First-principles data

| Compound | Symmetry | Case | Method | Remark | Magnetic moment per atom [Bohr magnetons per atom] |
|---|---|---|---|---|---|
| Au6CrHf | P4/mmm, #123 | - | DFT (PBEsol) | not the ground state | 0.59 |
| Ir2CoPt | P4mm | spins up-down-up-down | DFT (PBEsol) | - | 0.00 |
| ErFO | Cmme, #67 | - | PBEsol+SOC | - | 0.00 |
| AlBMnO6Sn | R3, #146 | - | DFT (PBEsol) | - | 0.50 |
| CoMnS3 | P21/m, #11 | - | DFT (r2SCAN) | - | 0.53 |
| CoCr2Ge | F-43m, #216 | - | TASK | - | 1.75 |
| ordered MnIn0.5Ga0.5 | P4/mmm, #123 | - | DFT (PBEsol) | - | 1.31 |
| AlCoSc2 | P4/mmm, #123 | - | hybrid DFT (HSE06) | - | 0.27 |
| CuF6Gd | R-3m, #166 | using the LaCuF6 cell parameters | hybrid DFT (HSE06) | - | 1.12 |
| FePd2Se2 | Ibam, #72 | ε_[010] = -2.4%, uniaxial | EV93 | - | 0.10 |
| Al2CrGe | I4/mmm, #139 | applied [100]–[001] shear of +1.8% | DFT (PBEsol) | - | 0.00 |
| CrN6NbW4 | P-6m2, #187 | AFM, alternating (10-10) planes | hybrid DFT (HSE06) | - | 0.00 |
| zincblende MnTe | - | (111) biaxial strain, ε = +0.75% | PBEsol+SOC | - | 2.44 |
| NiO6Ta2 | P-421m, #113 | - | mBJ | - | 0.22 |
| CeCoIrSi2 | F222, #22 | - | DFT (PBEsol) | - | 0.09 |
| PdSb2U | P4/nmm, #129 | - | mBEEF | - | 0.00 |